DFT-HSE06 predicts that a Cu_i center in macedonite (PTO) (remark: a lower state may be missing; less sure for a partly filled d or f shell; the host's gap is unsure; this method missed its lab check) has a (2+/+) level relative to the valence band maximum of 1.79 eV and a (2+/+) level's depth below the conduction band minimum of 1.36 eV.

r2SCAN+rVV10 predicts that substitutional In on the B site (In_B) in freestanding monolayer h-BN (remark: the electrons may not be bound; such values missed their lab check) has a (−/2−) level relative to the valence band maximum of 5.64 eV and an ε(-1/-2) vs. vacuum of -0.40 eV.

DD-r2SCAN gives a nearest-neighbor Vac_O–H_i pair in InGaZnO4 (IGZO) in P2/m, monoclinic (ordered cation arrangement, at the O site with 3 In and 1 Zn nearest neighbours, mean distance 2.12 Å, net magnetization 1 μB in charge state +2 and 0 μB in charge state +1, metastable structure in charge state +1) (remark: one charge is never the lowest (negative U); the pair isn't bound at some charges) a (2+/+) level relative to the valence band maximum of 2.92 eV and a (2+/+) level's depth below the conduction band minimum of 1.16 eV.

DFT-HSE06 gives interstitial Fe in 4H-SiC in P63mc (remark: a lower state may be missing; less sure for a partly filled d or f shell; a charge may not be stable; the host's gap may be too narrow; this method missed its lab check) a (−/2−) level relative to the valence band maximum of 2.88 eV and a (−/2−) level's depth below the conduction band minimum of 0.26 eV.

DD-RSH-CAM + a hydrogenic model with r2SCAN's band mass gives a B_i center in wurtzite indium(III) nitride (remark: an unsure finite-size correction; a lower state may be missing; this method missed its lab check) a (3+/2+) level relative to the valence band maximum of 0.63 eV, a (3+/2+) level's depth below the conduction band minimum of 0.05 eV, a (2+/+) level relative to the valence band maximum of 0.66 eV, a (2+/+) level's depth below the conduction band minimum of 0.02 eV, a (+/0) level relative to the valence band maximum of 0.68 eV and a (+/0) level's depth below the conduction band minimum of 0.00 eV.

DD-r2SCAN predicts that a Cr_Si center in Si2N2O (disilicon dinitride oxide) in Cmc21, orthorhombic (lowest-energy configuration for each charge state) (remark: not checked against measurements) has a (0/−) level relative to the valence band maximum of 3.81 eV, a linear pressure coefficient of ε(0/-1) − E_VBM of 36 meV/GPa and a d(E_C − E_T)/dp, 0/-1 level of 27 meV/GPa.

r2SCAN with HSE06 band edges gives a W_Mg center in tetragonal magnesium fluoride (remark: spin-orbit coupling matters here, and is left out; less sure for a partly filled d or f shell; an unsure finite-size correction; the carriers may be the host's own; a charge may not be stable; the host's gap may be too narrow) a (4+/3+) level relative to the valence band maximum of 0.34 eV, a (4+/3+) level's depth below the conduction band minimum of 9.13 eV, a (3+/2+) level relative to the valence band maximum of 1.53 eV and a (3+/2+) level's depth below the conduction band minimum of 7.93 eV.

G0W0 from r2SCAN + r2SCAN relaxation energies predicts that Ir on Ta's site in B-Ta2O5 in C2/c (remark: spin-orbit coupling matters here, and is left out; less sure for a partly filled d or f shell; the carriers may be the host's own; a charge may not be stable; the host's gap is unsure; a doubtful quasiparticle; not converged with the cell's size; not checked against measurements) has a (4+/3+) level relative to the valence band maximum of 0.27 eV.